Computed values

CaBe2AsP (space group C2/m) | DFT (r2SCAN) | electron effective mass: 0.44 electron masses
Hf$_{2}$GeSi$_{3}$N$_{8}$ (space group Pm) | mBJ | electron effective mass: 0.83 electron masses
W$_{4}$S$_{3}$Se$_{2}$Te$_{3}$ (space group Pm), tungsten-site antimony (next to 4 S, 2 Te and 2 W), 25% Sb-doped | vdW-DF-C09 | calculated gap between filled and empty levels: 0.000 eV
In4As2NSb (space group Pm) | PBEsol+D3(BJ) (remark: doubtful: it includes the strain energy of another functional's geometry) | formation energy: 0.07 eV per atom
TiNbSi$_{4}$ (space group F222) | PET-MAD-S 1.6 (machine-learned potential) | shear modulus (Hill average): 126.0 GPa | Young's modulus (Hill average): 294.1 GPa
Cr$_{3}$Ga (space group Pm$\bar{3}$n) | optB88-vdW | density of states within about 0.4 eV of the Fermi level: 0.712 states/eV per atom
In4Ga2TeSe5 (space group Cm) | PBE+D3(BJ) | calculated smallest direct gap: 0.230 eV
titanium orthosilicate (space group P2), titanium-site indium (site 2 of 2), sublattice concentration 1/6 | DFT (r2SCAN) (remark: doubtful: it includes the strain energy of another functional's geometry) | substitution energy: 7.84 eV
wurtzite AlAs (space group P63mc), (10-10) surface, 10.4 Å film | PBE+SOC | ionization energy: 5.30 eV; vs experiment: AlAs (F-43m): ionisation energy = 6 eV
LiAgMgC2O6 (space group P1) | DFT-PBEsol | energy of mixing from Ag2MgC2O6 and Li2MgC2O6 in the R-3 structure: 20.38 meV/atom
ordered AlAs$_{0.125}$P$_{0.875}$ (space group P3m1) | DFT-PBEsol | formation energy: -0.55 eV per atom
ordered La$_{2}$S$_{1.5}$Te$_{1.5}$ (space group Cm), tellurium-site antimony (site 3 of 3), sublattice concentration 1/9 | PBE+D3(BJ) | lattice constant a: 7.632 Å | lattice constant b: 4.365 Å | lattice constant c: 19.41 Å | mean distance from the doped site to its 3 nearest neighbours: 3.189 Å | change in volume per atom: -0.920 %
(11$\bar{2}$0)-oriented NiFe surface (space group P$\bar{6}$m2), 6.2 Å thick film | RPBE | magnetic moment: 1.76 μB per atom
Ge2SiN4 (space group Pm), In substituting for Ge (site 3 of 4), 1 in 12 | DFT (r2SCAN) (remark: doubtful: it includes the strain energy of another functional's geometry) | substitution energy: 2.91 eV
ordered Hg$_{0.5}$Zn$_{0.5}$S (space group R3m), neutral mercury vacancy, 28-atom simulation cell, with respect to the elemental phases | DFT-PBEsol | formation energy: 2.20 eV
(110)-oriented alpha-potassium borohydride surface (space group F$\bar{4}$3m), 9.4 Å thick film | hybrid DFT (HSE06) | ionization energy: 7.42 eV
Bi$_{2}$InSbS$_{2}$Te$_{4}$, neutral antisite bismuth on the tellurium sublattice (site 4 of 4) in a sheet, 20 atoms per supercell | LAK | net spin moment of the cell: 1 μB | largest spin moment on one atom: 0.280 μB
L12 trinickel silicide | RPBE (remark: doubtful) | density of states within about 0.2 eV of the Fermi level: 0.464 states/eV per atom
(010)-oriented ordered GeS$_{0.5}$Se$_{0.5}$ surface (space group Cm), 7.7 Å thick film | DFT-PBEsol | electron affinity: 4.13 eV
FeB-type TiSi (space group Pnma), (001) surface, 12.5 Å film | DFT-PBE | mean distance to the nearest neighbour: 2.470 Å | distance between the film's outermost nuclei: 11.69 Å | shortest distance between two atoms: 2.383 Å
TaMoN$_{2}$ (space group P$\bar{3}$m1), neutral antisite tantalum on the molybdenum sublattice, 36 atoms per supercell | DFT (LDA) | density of states within about 0.4 eV of the Fermi level: 0.350 states/eV per atom
(100)-oriented α-LiSiNO surface, 10.5 Å thick film | DFT (r2SCAN) | surface energy: 1.76 J/m²
(010)-oriented ordered Cd$_{0.6}$Zn$_{0.4}$S surface (space group Cm), 4.0 Å thick film | DFT-PBE | mean distance to the nearest neighbour: 2.354 Å | distance between the film's outermost nuclei: 2.909 Å | shortest distance between two atoms: 2.263 Å
coloradoite (mercury telluride), (110)-oriented surface, 6.9 Å thick film | DFT-PBEsol | calculated band gap: 0.74 eV; vs experiment: bulk HgTe (zincblende, F-43m): band gap = 0.0 eV (298 K, zero-gap, direct)
AuAgSn$_{2}$, (10-10) film, roughly 7 Å in thickness, outermost Sn sites occupied by Pd | DFT (LDA) | work function: 4.83 eV
2H-WSSe, sheet, 2L | hybrid DFT (HSE06) (remark: doubtful) | ionization energy: 4.72 eV
WMoS$_{2}$Te$_{2}$ (space group P3m1), sulfur-site bromine (next to 3 Mo), sublattice concentration 1/8 | rev-vdW-DF2 | lattice constant a: 3.358 Å | lattice constant c: 13.36 Å | mean distance from the doped site to its 3 nearest neighbours: 2.634 Å | change in volume per atom: 1.062 %
Pt2S2TeSe, sheet | DFT-PBE | calculated band gap: 1.15 eV
brucite (MgH$_{2}$O$_{2}$) | r2SCAN+D3(BJ) | electron effective mass: 0.45 electron masses
(001)-oriented rock-salt vanadium carbide surface (space group Fm$\bar{3}$m), 16.6 Å thick film | DFT-PBEsol | density of states within about 0.2 eV of the Fermi level: 0.567 states/eV per atom
(110)-oriented thorium digermanide surface (space group I4$_{1}$/amd), 5.7 Å thick film | DFT (r2SCAN) | surface energy: 0.81 J/m²
Cu$_{2}$Ag$_{2}$In$_{3}$Sn (space group Pmm2) | DFT-PBE | volume: 20.3 Å³ per atom